Calculated properties

[harmonic transition-state theory on RPBE//rev-vdW-DF2] Ru(10-15) surface reaction Cp + O → cyclo[CCHCHCHCH] + OH (all species adsorbed): log10 of the forward rate constant in s⁻¹ (200 °C, per site at unit coverages) = -5.0, log10 of the forward rate constant in s⁻¹ (300 °C, per site at unit coverages) = -1.8, log10 of the forward rate constant in s⁻¹ (400 °C, per site at unit coverages) = 0.5, log10 of the backward rate constant in s⁻¹ (300 °C, per site at unit coverages) = 0.4
[harmonic transition-state theory on rev-vdW-DF2] loss of one H atom from adsorbed COOH to the Cu(111) surface, leaving CO2* and H* (remark: this method missed its lab check on barriers): log10 of the forward rate constant in s⁻¹ (200 °C) = 2.5, log10 of the forward rate constant in s⁻¹ (300 °C) = 4.4, log10 of the forward rate constant in s⁻¹ (400 °C) = 5.8, log10 of the backward rate constant in s⁻¹ (300 °C, per site at unit coverages) = -2.7
[harmonic transition-state theory on RPBE//rev-vdW-DF2] CHCCHCHCHC(ads) → CHCCH(ads) + CHCHC(ads) on Rh(211): log10 of the forward rate constant in s⁻¹ (200 °C) = -1.0, log10 of the forward rate constant in s⁻¹ (300 °C) = 1.5, log10 of the forward rate constant in s⁻¹ (400 °C) = 3.3, log10 of the backward rate constant in s⁻¹ (300 °C, per site at unit coverages) = 0.8
[harmonic transition-state theory on RPBE//rev-vdW-DF2] the reaction MoO(OH)Cl2* → MoOCl2* + OH* on Mo(321) (remark: further bonds break past the saddle): log10 of the forward rate constant in s⁻¹ (200 °C) = 8.7, log10 of the forward rate constant in s⁻¹ (300 °C) = 9.4, log10 of the forward rate constant in s⁻¹ (400 °C) = 10.0, log10 of the backward rate constant in s⁻¹ (300 °C, per site at unit coverages) = 4.8
[harmonic transition-state theory on RPBE//rev-vdW-DF2] reaction Ni(acac)2* → Ni(acac)* + acac* on Al/Ni-terminated NiAl(110) precovered with 2.4 CH3 per nm², 1.64 nm² cell, acac: acetylacetonate (remark: only an estimate, as no saddle converged; may be too fast, as any rise to the separated fragments isn't counted; the reactant is unbound in this method, so this means little): log10 of the forward rate constant in s⁻¹ (200 °C) = 2.0, log10 of the forward rate constant in s⁻¹ (300 °C) = 3.9, log10 of the forward rate constant in s⁻¹ (400 °C) = 5.2
[harmonic transition-state theory on RPBE//rev-vdW-DF2] elementary step TaNCl3* → TaCl3* + N* over the nitrogen-terminated (10-11) facet of ε-phase TaN (remark: the saddle is mainly another motion than the bond's breaking): log10 of the forward rate constant in s⁻¹ (200 °C) = -6.1, log10 of the forward rate constant in s⁻¹ (300 °C) = -2.9, log10 of the forward rate constant in s⁻¹ (400 °C) = -0.6, log10 of the backward rate constant in s⁻¹ (300 °C, per site at unit coverages) = 4.8
[harmonic transition-state theory on RPBE//rev-vdW-DF2] the reaction HI* → H* + I* on Si-terminated tetragonal MoSi2(112) precovered with 14.5 O per nm², 1.24 nm² cell (remark: the surface itself rearranges; the layer has a lower arrangement that the search missed; may include a further rebuilding of the surface): log10 of the forward rate constant in s⁻¹ (200 °C) = 10.9, log10 of the forward rate constant in s⁻¹ (300 °C) = 11.2, log10 of the forward rate constant in s⁻¹ (400 °C) = 11.4
[harmonic transition-state theory on rev-vdW-DF2] *Al(CH3CH(CH2)CH3)2(Me-amd) → *Al(CH3CH(CH2)CH3)2 + *Me-amd over Al3Sc(111) (Al/Sc-terminated), Me-amd: N,N'-dimethylacetamidinate (remark: this method missed its lab check on barriers): log10 of the forward rate constant in s⁻¹ (200 °C) = 10.5, log10 of the forward rate constant in s⁻¹ (300 °C) = 10.9, log10 of the forward rate constant in s⁻¹ (400 °C) = 11.1, log10 of the backward rate constant in s⁻¹ (300 °C, per site at unit coverages) = 6.3, log10 of the reaction probability per collision from the gas (300 °C) = 0.0
[harmonic transition-state theory on RPBE//rev-vdW-DF2] loss of one H atom from adsorbed CH2CHCH2 to the Ir(211) surface, leaving CH2CHCH* and H*: log10 of the forward rate constant in s⁻¹ (200 °C) = 5.9, log10 of the forward rate constant in s⁻¹ (300 °C) = 7.0, log10 of the forward rate constant in s⁻¹ (400 °C) = 7.8, log10 of the backward rate constant in s⁻¹ (300 °C, per site at unit coverages) = 7.2
[harmonic transition-state theory on r²SCAN+rVV10//rev-vdW-DF2] loss of one H atom from adsorbed CH3C(CH2)NH2 to the Co(0001) surface, leaving CH3C(CH)NH2* and H* (remark: the same calculation in rev-vdW-DF2 missed its lab check on barriers): log10 of the forward rate constant in s⁻¹ (200 °C) = 9.0, log10 of the forward rate constant in s⁻¹ (300 °C) = 9.7, log10 of the forward rate constant in s⁻¹ (400 °C) = 10.2, log10 of the backward rate constant in s⁻¹ (300 °C, per site at unit coverages) = 7.3, log10 of the reaction probability per collision from the gas (300 °C) = 0.0
[harmonic transition-state theory on RPBE//rev-vdW-DF2] CCHCHCCHC(ads) → CCHCHC(ads) + CHC(ads) on Ni(111) (remark: the barrier may be too low, as DFT didn't follow the whole path): log10 of the forward rate constant in s⁻¹ (200 °C) = 1.0, log10 of the forward rate constant in s⁻¹ (300 °C) = 3.1, log10 of the forward rate constant in s⁻¹ (400 °C) = 4.6, log10 of the backward rate constant in s⁻¹ (300 °C, per site at unit coverages) = 5.8
[harmonic transition-state theory on RPBE//rev-vdW-DF2] Ir(CH2CHCH2)(CH2CCH2)* → Ir(CH2CHCH2)* + CH2CCH2* on Si-terminated IrSi(011) (lattice parameters b < a < c): log10 of the forward rate constant in s⁻¹ (200 °C) = 5.2, log10 of the forward rate constant in s⁻¹ (300 °C) = 6.5, log10 of the forward rate constant in s⁻¹ (400 °C) = 7.5, log10 of the backward rate constant in s⁻¹ (300 °C, per site at unit coverages) = 8.0